Calculations on Ni2PtPd3Si3 (space group Amm2, orthorhombic) with LDA (remark: doubtful: it includes the strain energy of another functional's geometry) yield an E_form of -0.6 eV/atom.
Calculations on K2AgAuO4 (space group P-1, triclinic) with r2SCAN (remark: doubtful: it includes the strain energy of another functional's geometry) yield an E_form of -0.7 eV/atom.
Calculations on PtNiSi2 (space group Pmc2_1, orthorhombic) with r²SCAN+rVV10 yield an E_form of -0.6 eV/atom.
With WC, we obtain for Pd2InAs (space group Pmn2_1, orthorhombic) (remark: doubtful: it includes the strain energy of another functional's geometry) an E_form of -0.4 eV/atom.
With LDA, we obtain for Li2AgPd (space group Fm-3m, cubic) an E_form of -0.3 eV/atom.
Calculations on MgZnF4 (space group Cmmm, orthorhombic) with PET-MAD-S 1.6+D3(BJ) (machine-learned potential) yield an E_form of -3.2 eV/atom.
With r2SCAN, we obtain for SnGeSi4 (space group Imm2, orthorhombic) (remark: doubtful: it includes the strain energy of another functional's geometry) an E_form of 0.1 eV/atom.
Calculations on a sheet of TaSnS3Se (space group Pm) (1 layer) with MACE-MPA-0 (machine-learned potential) (remark: doubtful: it includes the strain energy of another functional's geometry) yield an E_form of -0.6 eV/atom.
With MS2, we obtain for In3Sb3SeTe8 (space group Cm, monoclinic) (remark: doubtful: it includes the strain energy of another functional's geometry) an E_form of -0.2 eV/atom.
Calculations on IrTeSe (space group Cm, monoclinic) with r²SCAN+rVV10 (remark: doubtful: it includes the strain energy of another functional's geometry) yield an E_form of -0.4 eV/atom.
Calculations on In3Al2P3As2 (space group Cm) with PET-MAD-S 1.6 (machine-learned potential) yield an E_form of -0.5 eV/atom.
With r2SCAN, we obtain for Mg6Zn2Te7Se (space group Imm2, orthorhombic) an E_form of -0.8 eV/atom.
Calculations on a two-dimensional (2D) nanosheet of 1T-TaS2 (number of layers: 1) with rev-vdW-DF2 yield an E_form of -1.1 eV/atom.
With PBE+D3(BJ), we obtain for rhombohedral K2Sn2O3 (space group R-3m) an E_form of -1.5 eV/atom.
Calculations on GaAl4Sb5 (space group Imm2, orthorhombic) with PET-MAD-S 1.6 (machine-learned potential) yield an E_form of -0.3 eV/atom.
With PBE+D3(BJ)+SOC, we obtain for Sn4S5Se3 (space group Pm) (remark: doubtful: it includes the strain energy of another functional's geometry) an E_form of -0.5 eV/atom.